With RPBE, we obtain for boundary diffusion of F along the Σ13 (510)[001] symmetric tilt GB in body-centered cubic W (remark: the same calculation in r2SCAN missed its lab check) a barrier to interstitial diffusion of F along [001] of 0.68 eV and a barrier to interstitial diffusion of F along [1-50] of 3.40 eV.
Calculations on F hopping along the Cu/TiN coincidence interface (Cu(111) ∥ TiN(111), N-terminated) (matched at 4:3 surface cells, rotated by 30°, TiN strained by -2.4% and -2.4%) with r²SCAN (remark: this method missed its lab check; an idealized interface; some host atoms leave their sites in the lowest form) yield a barrier to interstitial diffusion of F along [-101] of 0.43 eV and a barrier to interstitial diffusion of F along [1-21] of 0.43 eV.